Calculated properties

the reaction Cu(hfac)(vtms)(g) + 1/2 CH3CH(CH3)OH(g) → Cu(s) + Hhfac(g) + vtms(g) + 1/2 CH3C(CH3)O(g), Hhfac: hexafluoroacetylacetone (enol), hfac: hexafluoroacetylacetonate, vtms: vinyltrimethylsilane, SiC5H12 / ωB97M-V with measured sublimation enthalpies (remark: this method missed its lab check) / enthalpy of reaction at 298 K: 0.29 eV
MgO (No. 225), cleavage fracture on (111) planes, with a stepped cut in a cell of 5.93 × 5.93 Å at 60° / PBEsol on rescaled r2SCAN geometries (remark: not checked against measurements; may depend on the slab's thickness) / Griffith work of fracture after relaxation (both fracture surfaces together, lowest-energy structure identified by r2SCAN): 4.83 J/m^2
wurtzite AlN (P63mc), Be on Al's site next to Sc on Al's site, charge +1, spin 1, about C1 symmetry, nucleus: Al with 4 N at 1.87 to 1.89 Å, 1.89 Å from the atom with the most spin / DD-PBE0 on HSE06 geometries (remark: the isotropic part lacks core polarization) / isotropic ²⁷Al HFCC: -13.6 MHz / ²⁷Al anisotropic hyperfine constant b (A∥ = a + 2b): 0.54 MHz
Ge(100)(2×1) with two H atoms per dimer (one on each Ge), etch step (*Ge)2(*GeH)Ge• + C2F6(g) → (*Ge)2(*GeH)GeF + CF3(CF2)(g) (the dangling bond taking F from C2F6), 1.28 nm² cell / r2SCAN+rVV10 (remark: its k-points omit Γ, so the gap may be too wide) / slab valence band maximum (VBM) including surface states, relative to vacuum, before reaction: -4.93 eV / LUMO level of the slab before the etch step (E$_{vac}$ = 0): -4.18 eV / E$_{HOMO}$ − E$_{vac}$ of the slab (after the step, any gaseous product desorbed): -5.22 eV
an O vacancy near the interface of orthorhombic Hf0.5Zr0.5O2(100) on amorphous SiO2, 1.8 Å into the orthorhombic Hf0.5Zr0.5O2 from interface 2 / HSE (remark: one site in one model; this method missed its lab check) / E(+2/+1) − E$_{v}$, orthorhombic Hf$_{0.5}$Zr$_{0.5}$O$_{2}$: 3.79 eV / E(+1/0) − E$_{v}$, orthorhombic Hf$_{0.5}$Zr$_{0.5}$O$_{2}$: 4.03 eV / E(0/-2) − E$_{v}$, orthorhombic Hf$_{0.5}$Zr$_{0.5}$O$_{2}$: 4.96 eV
the aqueous cleavage of the Si-Ge bond of SiH2(GeH3)-GeH3 (a cluster model of SiGe) by F⁻, 1 further explicit water, etchant at 1 mol/L, associative path / DLPNO-CCSD(T)/CBS//B3LYP-D4 plus ωB97M-V/SMD solvation (remark: this method missed its lab check; with so few waters the barrier may be far off; ωB97M-V's barriers for Ge and SiGe are far above those from measured etch rates) / Gibbs free energy barrier at 25 °C (largest rise from the reactants or any preceding minimum): 47.8 kJ mol⁻¹ / log10 of the pseudo-first-order Eyring rate constant per bond in s⁻¹ at 25 °C and 1 mol/L etchant: 4.4
thermal atomic layer deposition of NiAl on the Al-terminated NiAl(100) surface from Ni(CH2CHCH2)Cp, followed by AlI$_{3}$ and then H$_{2}$, doses: 10 Pa for 2 s then 100 Pa for 10 s then 100 Pa for 10 s, with 5 s purges / a mean-field microkinetic model on r2SCAN+rVV10//rev-vdW-DF2 (worse than guessing on published processes) (remark: this model missed its lab check; growth from the precursor alone may be false; the precursor already loosens a ligand as it lands; the model has no sink for the precursor's carbon, so any that stays limits growth; no growth of NiAl, with solid C favoured; that may be false, as this functional puts deposition too far uphill; not yet steady) / net GPC (Al, 300 °C): 0.024 atoms/nm² / net GPC (Ni, 300 °C): 0.023 atoms/nm²
antiparallel bilayer of GaSe-type AlS on PtS2 sliding from AbC AccA to AbC BaaB stacking, sites lettered from the bottom, anions in capitals, strained to a common lattice / LDA (remark: not checked against measurements) / a-axis lattice constant: 3.516 Å / change in the electrostatic potential discontinuity, top-side minus bottom-side vacuum: -123.9 mV / 2D switchable OOP polarization (half the absolute change in dipole moment per area): 0.548 pC/m / per-cell sliding energy barrier out of AbC AccA stacking: 20.68 meV per unit cell / ΔE/A for sliding out of AbC AccA stacking: 1.931 meV/Å^2 / per-cell sliding energy barrier out of AbC BaaB stacking: 15.09 meV per unit cell
amorphous In-Ga oxide (In:Ga = 1:2), O atom (bonded to 2 In and 1 Ga; 2.83 Å from the defect) at an O vacancy (charge +2; the missing O was bonded to 3 Ga; nearest metals Ga at 1.9 Å, Ga at 2.1 Å, Ga at 2.4 Å, Ga at 3.1 Å and In at 3.3 Å) / r²SCAN (remark: not checked against measurements; a learned potential made the glass; without the cell's charged background, about 0.2 eV higher per unit of positive charge; with the core hole its sign may differ) / initial-state O 1s core-level binding energy shift relative to the O average in the defect-free film: 0.15 eV / O 1s BE shift (initial state only, same atom, defective minus pristine): -0.12 eV
interstitial H in amorphous Al-Sn-Zn-O with an Al:Sn:Zn atomic ratio of 1:2:4 / r²SCAN (remark: a learned potential made the glass; not checked against measurements) / standard deviation among sites of the lowest single-hop oxygen-to-oxygen proton hopping barrier, charge state +1: 0.24 eV
Fe substituting for Mo adjacent to V_Se in free-standing monolayer 2H-MoSe$_{2}$ / r2SCAN+rVV10 (remark: such values missed their lab check) / (1+/0) CTL above the VBM: 0.19 eV / (1+/0) CTL below the CBM: 1.38 eV / (+1/0) transition level referenced to vacuum: -5.39 eV / (0/1-) CTL above the VBM: 1.13 eV / (0/1-) CTL below the CBM: 0.44 eV / (0/-1) transition level referenced to vacuum: -4.45 eV
layered hexagonal (held flat) GaN with Lu on 33.3% of the cation sites, clamped to the wurtzite phase's (0001) plane at -3% biaxial strain, one quasi-random Ga32Lu16N48 cell / r²SCAN (remark: not checked against measurements) / a-axis lattice parameter: 3.264 Å / cell length c: 5.889 Å
hydroxylated α-Al2O3(0001), with 15.3 bridging OH per nm², C atom (in a molecule with no bond to the surface; bonded to O and 2 C; one of 6 alike) of intact adsorbed Ir(acac)3, coverage 0.73 per nm² / HSE06 ΔSCF on r2SCAN+rVV10 geometries (remark: not checked against measurements) / core-level C 1s binding-energy shift (relative to C bonded to O and 2 C in gaseous Ir(acac)3): -0.46 eV
YAl$_{3}$N$_{4}$ (No. 8), interstitial oxygen atom, an ordered alloy / r2SCAN with HSE06 band edges (remark: a lower state may be missing; not converged with the cell's size; the host's gap may be too narrow) / (2+/0) CTL above the VBM: 0.67 eV / (2+/0) CTL below the CBM: 3.04 eV
α-cristobalite SiO2(101) with 4.9 single silanols per nm², adsorbed product of the step O-Hf(OEt)3* → O-HfH(OEt)2* + MeCH=O (earlier: Hf(OEt)4 monomer binds at O-H and loses OEt as EtOH), coverage 0.61 per nm² / r2SCAN on r2SCAN+rVV10 geometries (remark: the product may have lower forms) / change in the vacuum energy level from the adsorbate-free to the adsorbate-covered surface: -0.24 eV
amorphous indium gallium zinc oxide with an atomic ratio of In:Ga:Zn = 1:4:1, H atom (neighbours Ga at 1.58 Å (which has 3 O), In at 2.41 Å (5 O); nearest O at 2.76 and 2.78 Å) at an O vacancy holding one H (charge +1; as H on metal; the missing O was bonded to 1 In, 2 Ga and 1 Zn; nearest metals Ga at 1.8 Å, In at 2.3 Å, Ga at 2.8 Å, Zn at 2.9 Å and Zn at 3.2 Å) / HSE06 on r2SCAN geometries (remark: such values missed their lab check, which had only other elements; a learned potential made the glass) / ²H QCC (C_Q): 0.069 MHz / electric field gradient asymmetry parameter: 0.17